DFT results

the gas-phase dissociative electron attachment e⁻ + CrBr4 → CrBr3⁻ + Br was studied in ωB97M-V//ωB97X-D3(BJ) (remark: not checked against measurements; unsure, as CCSD(T) disagrees), where its thermochemical onset at 0 K equals -2.45 eV.

Within r2SCAN-D4//ωB97X-D3(BJ), the gas-phase ion-pair formation e⁻ + MgMe(OH) → MgMe⁺ + OH⁻ + e⁻ (remark: not checked against measurements) is found to have a thermochemical onset at 0 K of 9.66 eV.

dissociative electron attachment to gas-phase TaO$_{2}$Cl yielding Cl⁻ and TaO$_{2}$ was studied in CCSD(T)//ωB97X-D3(BJ) (remark: not checked against measurements), where its thermochemical onset at 0 K equals 1.02 eV.

the gas-phase EI fragmentation AsHF$_{2}$ + e⁻ → [AsHF]⁺ + F + 2e⁻ was studied in B2GP-PLYP-D3(BJ)//ωB97X-D3(BJ) (remark: not checked against measurements), where its thermochemical onset at 0 K equals 13.80 eV.

the reaction CH2FCH=CH2(g) + e⁻ → CH2FCHCH⁻(g) + H(g) (parent molecule: 3-fluoropropene) was studied in CCSD(T)//ωB97X-D3(BJ) (remark: not checked against measurements), where its thermochemical onset at 0 K equals 3.54 eV.

Within B2GP-PLYP-D3(BJ)//ωB97X-D3(BJ), the gas-phase ion-pair formation e⁻ + W(CO)4(PF3) → W(CO)4⁺ + PF3⁻ + e⁻ (remark: not checked against measurements) is found to have a thermochemical onset at 0 K of 10.58 eV.

the gas-phase dissociative electron attachment e⁻ + ZnEt2(OMe2) → ZnEt(OMe2) + C2H5⁻ was studied in B2GP-PLYP-D3(BJ)//ωB97X-D3(BJ) (remark: not checked against measurements), where its thermochemical onset at 0 K equals 3.18 eV.

Within B2GP-PLYP-D3(BJ)//ωB97X-D3(BJ), the gas-phase dissociative electron attachment e⁻ + RhMe(CO)4 → RhMe(CO)3⁻ + CO (remark: not checked against measurements) is found to have a thermochemical onset at 0 K of -0.26 eV.

the gas-phase dissociative ionization e⁻ + AcOH → CH3CO + OH⁺ + 2 e⁻ (parent molecule: acetic acid) was studied in ωB97M-V//ωB97X-D3(BJ), where its thermochemical onset at 0 K equals 17.63 eV.

Within PBE0-D3(BJ)//ωB97X-D3(BJ), the gas-phase dissociative electron attachment e⁻ + CHClI → CHI⁻ + Cl (remark: not checked against measurements) is found to have a thermochemical onset at 0 K of 2.14 eV.

the gas-phase ion-pair formation e⁻ + HCNH → HCN⁺ + H⁻ + e⁻ (parent molecule: iminomethyl radical) was studied in ωB97M-V//ωB97X-D3(BJ) (remark: not checked against measurements), where its thermochemical onset at 0 K equals 13.40 eV.

Within r2SCAN-D4//ωB97X-D3(BJ), the gas-phase dissociative ionization e⁻ + HfCl3(NEtMe) → HfCl3 + NEtMe⁺ (rearranged) + 2 e⁻ (remark: not checked against measurements) is found to have a thermochemical onset at 0 K of 9.40 eV.

Within r2SCAN-D4//ωB97X-D3(BJ), the WS + S⁺ + 2e⁻ channel in the electron ionization of gas-phase WS$_{2}$ (remark: not checked against measurements; a ground state's spin is unsure) is found to have a thermochemical onset at 0 K of 16.13 eV.

Within B2GP-PLYP-D3(BJ)//ωB97X-D3(BJ), the gas-phase dissociative electron attachment e⁻ + Ge(tBu)Cl3 → Ge(tBu)Cl2⁻ + Cl (remark: not checked against measurements) is found to have a thermochemical onset at 0 K of 1.19 eV.

the gas-phase dissociative ionization e⁻ + CdO → Cd + O⁺ + 2 e⁻ was studied in B2GP-PLYP-D3(BJ)//ωB97X-D3(BJ) (remark: not checked against measurements; the neutral has a lower form), where its thermochemical onset at 0 K equals 14.28 eV.

Within ωB97M-V//ωB97X-D3(BJ), the gas-phase ion-pair formation e⁻ + WOCl4(PMe3) → WOCl3(PMe3)⁺ + Cl⁻ + e⁻ (remark: not checked against measurements) is found to have a thermochemical onset at 0 K of 5.99 eV.

the gas-phase EI fragmentation ZrH$_{2}$Cl$_{2}$ + e⁻ → [ZrHCl$_{2}$]⁺ + H + 2e⁻ was studied in ωB97M-V//ωB97X-D3(BJ) (remark: not checked against measurements), where its thermochemical onset at 0 K equals 10.65 eV.

Within r2SCAN-D4//ωB97X-D3(BJ), the gas-phase dissociative electron attachment e⁻ + AlCl(NEt2) → AlCl + NEt2⁻ (remark: not checked against measurements) is found to have a thermochemical onset at 0 K of 1.38 eV.

the gas-phase dissociative electron attachment e⁻ + SiMe3(acac) → SiMe2(acac)⁻ (rearranged) + CH3 (acac: acetylacetonato) was studied in B2GP-PLYP-D3(BJ)//ωB97X-D3(BJ) (remark: not checked against measurements), where its thermochemical onset at 0 K equals 1.85 eV.

the gas-phase dissociative electron attachment e⁻ + InMe(OSiH3) → In(OSiH3)⁻ + CH3 was studied in CCSD(T)//ωB97X-D3(BJ) (remark: not checked against measurements), where its thermochemical onset at 0 K equals 0.15 eV.

Within ωB97M-V//ωB97X-D3(BJ), the electron-induced cleavage of a free Ni(CO)$_{3}$(PH$_{3}$) molecule into neutral Ni(CO)$_{3}$, the PH$_{3}$⁺ fragment ion and 2 outgoing electrons (remark: not checked against measurements) is found to have a thermochemical onset at 0 K of 10.70 eV.

Within B2GP-PLYP-D3(BJ)//ωB97X-D3(BJ), the gas-phase dissociative ionization e⁻ + RuMeF → RuF⁺ + CH3 + 2 e⁻ (remark: not checked against measurements) is found to have a thermochemical onset at 0 K of 10.68 eV.

ion-pair production in the gas phase (e + TaO$_{2}$(OH) → TaO(OH)⁺ + O⁻ + e) was studied in ωB97M-V//ωB97X-D3(BJ) (remark: not checked against measurements), where its thermochemical onset at 0 K equals 12.72 eV.

the electron-induced dipolar dissociation of gaseous RuCl2(OH) into Cl⁻ and RuCl(OH)⁺ was studied in CCSD(T)//ωB97X-D3(BJ) (remark: not checked against measurements; a ground state's spin is unsure), where its thermochemical onset at 0 K equals 8.29 eV.